HfTiGeSi<sub>3</sub> (C2), (100) surface plane, 4.3 Å film by LDA → surface energy 1.77 J/m2
NaRuO<sub>2</sub> (R-3m) by r2SCAN → largest spin moment on one atom 0.871 μB
TaMo3N4 (P-3m1) by WC → density of states within about 0.2 eV of the Fermi level 0.352 states/eV per atom
fcc Pd, (001) surface plane, 21.3 Å film by PET-OMAD-S (machine-learned potential) → surface energy 1.77 J/m2; vs measured: Pd (fcc, Fm-3m): mean surface energy 2.1 J/m²
Hf2NbTi2C5 (Imm2), (010) surface, 8.9 Å film by r2SCAN (remark: doubtful) → density of states within about 0.2 eV of the Fermi level 0.264 states/eV per atom
PbSnSTe (R3m) by PBE (remark: doubtful: the cell is unstable against strain in DFT) → elastic constant C11 64.46 GPa, elastic constant C12 29.64 GPa, elastic constant C13 22.33 GPa, elastic constant C33 39.92 GPa, elastic constant C44 -4.95 GPa
α-SnO (P4/nmm), P substituting for O, 1 in 16 by LDA (remark: doubtful: it includes the strain energy of another functional's geometry) → substitution energy 5.57 eV
Ge<sub>8</sub>S<sub>2</sub>Se<sub>3</sub>Te<sub>3</sub> (Pm), bismuth atom occupying a germanium lattice site (site 4 of 8), 6.25% Bi by LDA → calculated widest gap near the Fermi level 0.377 eV, calculated gap between filled and empty levels 0.000 eV
CuZnS<sub>4</sub> (P2<sub>1</sub>/c), (001) surface plane, 11.9 Å film by PBE → density of states within about 0.2 eV of the Fermi level 0.385 states/eV per atom
SnGeO<sub>4</sub> (P2<sub>1</sub>/c), (001) surface plane, 5.0 Å film by PBE → surface energy 1.05 J/m2
PdNiSi<sub>2</sub> (Pmc2<sub>1</sub>), (010) surface plane, 17.5 Å film by PBE (remark: doubtful: it includes the strain energy of another functional's geometry) → surface energy 1.72 J/m2
Zn<sub>2</sub>Hg<sub>2</sub>S<sub>3</sub>Se (Pmm2) by r2SCAN → bulk modulus 65 GPa
zinc-blende BP, (110) surface plane, 9.5 Å film by LDA → ionization energy 5.72 eV
MnP-type CrP by r2SCAN → density of states within about 0.4 eV of the Fermi level 0.795 states/eV per atom
E-phase TiNiSi, (001) surface plane, 10.4 Å film by r2SCAN → calculated band gap 0.00 eV
NbCoPtSi2 (I-4m2) by MACE-MPA-0 (machine-learned potential) → volume 13.7 Å³/atom